Calculated properties

| formula | symmetry | functional | remark | mixing enthalpy with respect to P-1 CuV2O6 and P-1 CuTa2O6 [meV/atom] |
|---|---|---|---|---|
| copper tantalum vanadium oxide (CuTaVO6) | P1, #1 | PET-OMat-S (machine-learned potential) | not the ground state; doubtful: the cell and its end members may not have kept one structure | 23.83 |